| Crystal | Space group | Case | Method | Remark | Result |
|---|---|---|---|---|---|
| Cr + Re system (two neutral atoms in free space) | - | lowest electronic state found, head-on collision, by centre-of-mass energy | scalar-relativistic MP2 | not checked against measurements; lacks spin-orbit coupling, which matters here; far from CCSD(T), as second order isn't enough | classical turning point at 1 eV 1.411 Å; classical turning point at 3 eV 1.392 Å; classical turning point at 10 eV 1.332 Å; classical turning point at 30 eV 1.220 Å |
| 4H-SiC | - | H–H complex (H_i–H_i), 4H polytype, charge -1, spin 1/2, about C1 symmetry, nucleus: Si with 4 C at 1.88 to 1.89 Å, 3.95 Å from the atom with the most spin | r2SCAN on HSE06 geometries | this charge is never the stable one | ∫(ρ↑ − ρ↓) dV over the atom's Voronoi cell 0.018 electrons |
| an O vacancy with added 2 H near the interface of amorphous Al2O3 on amorphous In3GaZn2O8 | - | 6.7 Å into the amorphous In3GaZn2O8 from interface 2 | r2SCAN | one site in one model; the defect moves or rebonds away from this site; a lower structure may be missing; the passivant doesn't stay bonded at the defect; an unsure charge correction; not checked against measurements | E_bind(2 H) referenced to free atoms, positive for binding, at EF = EV of a-In3GaZn2O8 8.10 eV; energy required to remove 2 H as free atoms, with EF at the mid-gap of amorphous In3GaZn2O8 6.92 eV; binding energy of 2 H relative to free atoms (positive = bound), with the Fermi level at the conduction band minimum of amorphous In3GaZn2O8 5.73 eV |
| C2H4 on fluorinated α-Al2O3(0001) with 15.3 bridging F/nm² | - | coverage 0.73 per nm², intact | rev-vdW-DF2//r2SCAN+rVV10 | not checked against measurements | adsorption energy (negative if bound) -0.15 eV |
| Ga1 P1 | - | Si on the Ga site, charge +1, no free-carrier scattering, 1e20 defects/cm³, 300 K, relaxation-time approximation | r2SCAN + T-matrix and Boltzmann transport | this method missed its lab check on dopants that give free carriers; the defect's scattering is probably a little low | phonon frequency at 50% thermal conductivity accumulation 1.9 THz; mean free path below which phonons carry 50% of the heat 720 nm |
| amorphous In-Ga-Zn oxide (In:Ga:Zn = 1:4:1) | - | O atom (bonded to 3 Ga; 2.96 Å from the defect) at an O vacancy (charge 0; the missing O was bonded to 1 In and 2 Ga; nearest metals Ga at 1.3 Å, Ga at 1.6 Å, In at 2.2 Å, In at 3.4 Å and Ga at 3.4 Å) | LAK on r2SCAN geometries | such values missed their lab check; a learned potential made the glass | ¹⁷O C_Q 5.59 MHz |
| non-crystalline InGaZnO4 formed by cooling at 3 kelvin per picosecond | - | O atom (bonded to 2 In and 2 Ga; to 1 In, 2 Ga and 1 Zn without the defect; 2.46 Å from the defect) at interstitial H (charge -1; as H on metal; nearest metals Zn at 1.7 Å, Ga at 1.8 Å, Ga at 3.0 Å, Zn at 3.3 Å and Ga at 3.3 Å) | r2SCAN | such values missed their lab check; a learned potential made the glass; usually not the lowest form at this charge; includes a lasting rearrangement of the glass; the sign means little, as η is near 1 | ¹⁷O C_Q 3.69 MHz; quadrupolar asymmetry 0.98 |
| alpha-quartz SiO2 | - | N interstitial defect, in its lowest form at each charge | r2SCAN | the supercell may bias an open shell's anisotropy; not checked against measurements | P_min (q = 0), lowest principal value of the elastic dipole tensor Pij (P > 0 for expansion) 0.4 eV; middle principal value of the elastic dipole tensor Pij at q = 0 (positive = expands the crystal) 3.5 eV; maximum eigenvalue of the elastic dipole tensor Pij for q = 0 (positive = expansive) 4.6 eV |
| gas-phase dissociative ionization e⁻ + BCl2(SMe) → BCl2 + SMe⁺ + 2 e⁻ | - | - | r2SCAN-D4//ωB97X-D3(BJ) | not checked against measurements | thermochemical reaction threshold ΔE(0 K) 13.30 eV |
| amorphous Ta2O5 with 4.7 OH per nm² | - | reaction O-H* + HfCl4 → O-HfCl3* + HCl (first ligand exchange), 1.27 nm² cell | rev-vdW-DF2//r2SCAN+rVV10 | r2SCAN+rVV10 missed its lab check on barriers; one patch of a glass that a learned potential made | activation energy Ea measured from the adsorbed state 0.74 eV; E(TS) − E(separated reactants) -1.21 eV; reverse activation energy relative to the adsorbed products 0.39 eV |
| F in place of one Ir atom 3.8 Å below the Ir(100) surface | - | - | r2SCAN+rVV10 on rescaled rev-vdW-DF2 geometries | the same calculation in rev-vdW-DF2 missed its lab check on pure metals; the real surface reconstructs, unlike this one | substitutional formation energy E_f (μ_F from gaseous HF minus 1/2 H2, μ_Ir from bulk solid Ir) 4.39 eV |
| the reaction cyclo[CH(SiI3)CHCHCHCH]* → cyclo[CH(SiI2)CHCHCHCH]* + I* on Si-terminated IrSi(011) (axes b < a < c) | - | - | harmonic transition-state theory on RPBE//rev-vdW-DF2 | - | log10(kf/s⁻¹) at 200 °C 2.5; log10(kf/s⁻¹) at 300 °C 4.4; log10(kf/s⁻¹) at 400 °C 5.7; log10 of the reverse rate constant in s⁻¹ at 300 °C, per site at unit coverages -6.9; log10 of the reaction probability per incident gas molecule at 300 °C -12.1 |
| tetragonal KNbO3(001) thin film (space group P4mm) with aluminum (001) top and bottom electrodes shorted together | - | 17 cation planes thick, ending in KO, fcc Al strained to fit the film, abrupt single-domain model | r2SCAN+rVV10 | not checked against measurements; an electrode reconstructed; sensitive to the k-mesh; carriers spilled into the film in r2SCAN+rVV10, so barriers and fields reflect a pinned band edge, not the interface | out-of-plane electric field Ez inside the film (negative if antiparallel to P) -0.8 MV/cm |
| reaction between an adsorbed hydrogen atom and adsorbed Ta(CH3CH(CH2)CH3)F4 yielding surface-bound TaF4 and CH3CH(CH3)CH3 on the aluminum-terminated Al3Ta(110) surface | - | - | optB88-vdW//rev-vdW-DF2 | this method puts whole depositions too far uphill | ΔE_rxn (species adsorbed separately) -0.72 eV |
| AlMe3 adsorbed on bare monoclinic WO3(001) | - | coverage 0.92 per nm², intact | r2SCAN+rVV10 | not checked against measurements; the gap nearly closes, so it's sensitive to the cell and method; at best metastable, as a reacted form is lower in r2SCAN+rVV10 | adsorption energy referenced to ½ (AlMe3)2 -0.72 eV |
| YAG (Y3Al5O12) | Ia-3d | P on Al's site, on the 24d site with 4 O neighbours at a mean 1.77 Å | HSE06 | the host's gap may be too narrow | (+2/0) defect level above the top of the valence band 5.18 eV; (+2/0) defect level below the bottom of the conduction band 1.11 eV |
| the aqueous cleavage of the Si-Si bond of SiH2(OH)-SiH2SiH3 (a cluster model of silicon) by HF | - | 3 further explicit waters, etchant at 1 mol/L, associative path | PBE0-D3(BJ)/SMD//B3LYP-D4 | this method missed its lab check; the change with temperature is unreliable | log10 of the reaction rate per bond in 1/s from the Eyring equation at 80 °C with 1 M etchant -0.1 |
| gas-phase reaction Hf(CH3)2Cp2 + Si(NH2)4 → Hf(NHSi(NH2)3)(CH3)Cp2 + CH4 | - | second reactant: a molecular model of an amino group; surface modeled: silicon nitride | r2SCAN-D4//ωB97X-D3(BJ) | not checked against measurements | 298 K activation enthalpy for the singlet channel measured from the separated-reactant asymptote 52.4 kJ/mol |
| superlattice built from repeated rutile TiO2/GeO2 (110) bilayers | - | 3 and 1 cation planes in turn, stress-free, space group Pmmm, the ideal rutile cell's axes a ≤ b, single domain at 0 K and fixed strain | r2SCAN+rVV10 with PBEsol's Born charges and ε∞ | this method missed its lab check; undoped rutile TiO2 comes out much too soft | lowest principal static dielectric constant 49.4; intermediate principal static dielectric constant 98.6; largest principal static dielectric constant 215 |
| OH/H-terminated Si(100)-(2×1) (one of each per dimer, all OH on the same side of the dimer row) | - | surface Si atom (bonded to O and 2 Si, and to Cl of the adsorbate; 1.5 Å below the adsorbate-free surface's top heavy atom) beside reacted Cl2 (split into 2 × Cl (on Si)), coverage 0.85 per nm² | r2SCAN on r2SCAN+rVV10 geometries | other products may be lower | Si Bader charge (ground state) 1.34 e; final-state Bader charge of Si, including the core-hole charge 0.59 e |
| tetragonal (P42/nmc) Hf0.5Zr0.5O2 doped with Ge on 6.25% of the cation sites, plus uncompensated vacancies on 1.56% of the O sites | - | stress-free, one quasi-random Hf15Zr15Ge2O63 cell | r2SCAN+rVV10 | not checked against measurements; the tetragonal cell is distorted, and is tetragonal only on average | shortest pseudocubic lattice parameter 5.063 Å; middle pseudocubic lattice parameter 5.066 Å; largest pseudocubic lattice parameter 5.194 Å |
| C11b MoSi2 (112)[1-10] symmetric tilt GB with W on Si sites | - | 1.22 solute atoms per nm² | r2SCAN + Landauer transport | this method missed its lab check on pure metals' clean boundaries; may not be converged; sensitive to the cell, as the crystal has few channels | solute-induced increase in specific grain boundary resistance -5 fΩ m²; AR 9.87 fΩ m²; mean electron reflection probability 56.2 %; Landauer G/A 0.05690 ×10¹⁵ S/m² |
| Mo(CO)⁻ + N2 channel of dissociative attachment to Mo(CO)(N2) in the gas phase | - | - | PBE0-D3(BJ)//ωB97X-D3(BJ) | not checked against measurements; a ground state's spin is unsure | thermochemical reaction threshold ΔE(0 K) 0.15 eV |
| gas-phase dissociative ionization e⁻ + nPrOH → CH2CH2OH + CH3⁺ + 2 e⁻ | - | parent molecule: 1-propanol | B2GP-PLYP-D3(BJ)//ωB97X-D3(BJ) | this method's mean absolute error is over its lab check's limit | thermochemical reaction threshold ΔE(0 K) 13.47 eV |